Computed values

a free-standing (001) film of 6 cation layers cut from monoclinic (P21/c) HfO2 (2×1 cell, bare, doped with 1 La for Hf and 1 F for O per 53 Å² cell, dopants in the outermost cation layer) was studied in r2SCAN+rVV10 (remark: not checked against measurements), where its average bond-vector distortion on doping, cation layer 1 counted from the dopant side equals 0.33 angstrom, its average bond-vector distortion on doping, cation layer 2 counted from the dopant side equals 0.09 angstrom, its average bond-vector distortion on doping, cation layer 3 counted from the dopant side equals 0.03 angstrom, its average bond-vector distortion on doping, cation layer 4 counted from the dopant side equals 0.01 angstrom, its average bond-vector distortion on doping, cation layer 5 counted from the dopant side equals 0.01 angstrom and its average bond-vector distortion on doping, cation layer 6 counted from the dopant side equals 0.01 angstrom.